Compound  System  Theory  Remark  Shortest bond length Hf-O [Å]  Longest bond length Hf-O [Å]  Shortest bond length Hf-F [Å]  Longest bond length Hf-F [Å]  Bond length Hf-F (to the adsorbate) [Å]
fluorinated m-HfO2(001) with 7.6 bridging F/nm²  surface Hf atom (bonded to 4 O and 2 F, and to F of the adsorbate; 0.9 Å below the adsorbate-free surface's top heavy atom) beside intact adsorbed SiF4, coverage 0.95 per nm²  r2SCAN+rVV10  one of several forms of this termination; the surface is metastable, as it has a lower form; at best metastable, as a reacted form is lower  1.92  2.36  2.10  2.16  2.28